Calculated properties

Q: What does r2SCAN give for Cd7HgS4Se4 (space group P1, #1)?
A: The lattice parameter along the a axis is 4.256 Å, the b-axis length is 8.136 Å and the lattice parameter c is 13.21 Å.

Q: What does DD-r²SCANH give for a neutral oxygen vacancy (2-fold site) in SrBi2Al2O7 (space group R32, #155) (48 atoms/cell)?
A: The calculated largest E_g near the Fermi energy is 3.717 eV and the calculated energy gap between occupied and unoccupied states is 3.717 eV.

Task: estimate the r²SCAN+SOC result for Sc8RuCu2 (space group C2/m).
Answer: ΔE_f -0.29 eV/atom

Q: What does BEEF-vdW give for the Pt2CuIn4 (10-11) surface (space group R-3m, #166) (film thickness 11.0 Å) (remark: doubtful: it includes the strain energy of another functional's geometry)?
A: The surface energy is 0.71 J/m2.

Task: estimate the PBEsol result for Ga substituting for Zn in FeZnO3 (space group R-3) (1 in 8).
Answer: mean density of states in a window of roughly ±0.4 eV centred on E_F 0.522 states/eV per atom

Q: What does HSE06 give for Ta2ReMn (space group Pmma, #51)?
A: The calculated band gap is 0.00 eV.

Task: estimate the DD-RSH-CAM result for an indium substitutional on silicon (site 2 of 2) in alpha-Si3N4 (1-in-12 replacement).
Answer: M_tot per cell 1 μ_B and maximum local spin moment 0.271 μ_B

Task: estimate the PBEsol+D3(BJ) result for the Ga3Al2As2Sb3 (100) surface (space group I-4m2, #119) (film thickness 8.4 Å) (remark: doubtful: the cells may differ in a second way, such as a distortion that only some of them made, so their differences needn't come from the stated change).
Answer: ionization energy 4.63 eV

Q: What does PBEsol give for a neutral barium vacancy in Ba4GeP (space group P4/mmm, #123) (24 atoms/cell) (remark: doubtful: the average over energy may be far from the value at the Fermi level itself, and can even change the other way)?
A: The mean density of states in a window of roughly ±0.4 eV centred on E_F is 0.589 states/eV per atom.

Q: What does PBEsol give for a sodium substitutional on tungsten in NiWO4 (space group P2/c, #13) (1-in-4 replacement) (remark: not the ground state)?
A: The M_tot per cell is 5 μ_B and the maximum local spin moment is 0.827 μ_B.

Q: What does PBEsol give for a neutral iron vacancy in FeMoO4 (space group F-43m, #216) (24 atoms/cell)?
A: The mean density of states in a window of roughly ±0.4 eV centred on E_F is 0.213 states/eV per atom, the spin polarization near E_F is -100 %, the M_tot per cell is 14 μ_B and the maximum local spin moment is 3.508 μ_B.

Task: estimate the PBEsol result for the NbAlC (110) surface (space group P4/nmm, #129) (film thickness 8.9 Å).
Answer: surface energy 1.46 J/m2

Task: estimate the LDA result for BaBePH (space group P3m1, #156).
Answer: calculated largest E_g near the Fermi energy 1.319 eV and calculated energy gap between occupied and unoccupied states 1.319 eV

Q: What does mBEEF give for the AgGa4Al3 (010) surface (space group C2/m, #12) (film thickness 5.8 Å) (remark: doubtful: it includes the strain energy of another functional's geometry)?
A: The surface energy is 0.67 J/m2.

Q: What does BEEF-vdW give for a neutral Mn-on-Rh antisite (next to 6 Ga and 2 Mn) in MnRh3Ga2 (space group P-3m1) (36-atom cell)?
A: The mean density of states in a window of roughly ±0.4 eV centred on E_F is 0.369 states/eV per atom, the spin polarization near E_F is 6.59 %, the M_tot per cell is 29.74 μ_B and the maximum local spin moment is 3.651 μ_B.

Q: What does PBEsol+DMFT give for Nb substituting for Ca in CaGe2O5 (space group P-1) (25% Nb)?
A: The largest long-lived d-shell local moment in the paramagnetic state is 1.882 μ_B and the largest instantaneous d-electron local moment is 2.090 μ_B.

Q: What does MS1 give for A15 Ta3Si?
A: The mean density of states in a window of roughly ±0.4 eV centred on E_F is 0.899 states/eV per atom.

Q: What does LDA give for In3Al3N2As4 (space group P3m1, #156)?
A: The mean density of states in a window of roughly ±0.4 eV centred on E_F is 0.072 states/eV per atom.

Q: What does PET-OMat-S (machine-learned potential) give for a tantalum substitutional on zinc in ZnTe (space group P6_422, #181) (1-in-12 replacement)?
A: The substitution energy is 2.68 eV.

Q: What does PBEsol give for the KPdH (100) surface (space group Cmcm, #63) (film thickness 10.9 Å)?
A: The surface energy is 0.33 J/m2.

Task: estimate the r2SCAN result for Al substituting for Ge (site 3 of 7) in Sn3Ge7Si2 (space group Cm) (1 in 21).
Answer: mean density of states in a window of roughly ±0.4 eV centred on E_F 0.117 states/eV per atom

Task: estimate the BEEF-vdW result for AgInSbS4 (space group Imma, #74).
Answer: ΔE_f -0.34 eV/atom

Q: What does HSE06 give for an indium substitutional on germanium (site 3 of 3) in γ-PbGe4O9 (1-in-8 replacement)?
A: The calculated largest E_g near the Fermi energy is 3.849 eV, the calculated energy gap between occupied and unoccupied states is 0.415 eV, the M_tot per cell is 0.999 μ_B and the maximum local spin moment is 0.274 μ_B.

Task: estimate the mBEEF result for Bi substituting for Sn in ScPt9Sn2 (space group P4/mmm) (1 in 4) (remark: doubtful: it includes the strain energy of another functional's geometry).
Answer: substitution energy 1.90 eV

Task: estimate the r2SCAN result for Ba2Mg2AsPO (space group Cmcm, #63).
Answer: volume per atom 23.0 Å^3/atom

Task: estimate the PBEsol result for a nickel substitutional on rhodium in RhPtGe (space group F-43m, #216) (1-in-8 replacement).
Answer: substitution energy 0.41 eV

Task: estimate the MACE-MPA-0 (machine-learned potential) result for Pd2Co3NiSn8 (space group P1, #1).
Answer: isotropic aggregate V_S 2.256 km s⁻¹ and Debye temperature (elastic) 281.5 K

Task: estimate the HSE06 result for the Cs2Y2S3Te (11-20) surface (space group P3m1, #156) (film thickness 4.1 Å).
Answer: calculated E_g^dir 3.246 eV

Q: What does SevenNet-l3i5+D3(BJ) (machine-learned potential) give for TeP2O6F2 (space group P-3, #147)?
A: The minimum optical phonon frequency ω_min at the Γ point (imaginary modes negative) is -43.05 cm-1.

Q: What does r²SCAN+rVV10 give for ZnCrAlS4 (space group Imma, #74)?
A: The calculated largest E_g near the Fermi energy is 1.469 eV and the calculated energy gap between occupied and unoccupied states is 1.469 eV.

Task: estimate the DD-RSH-CAM result for a zinc substitutional on tin in pyrite-type SnO2 (1-in-16 replacement).
Answer: M_tot per cell 2 μ_B

Task: estimate the r2SCAN result for the ordered GaP0.6As0.4 (100) surface (space group C2, #5) (film thickness 13.1 Å).
Answer: ionization energy 5.01 eV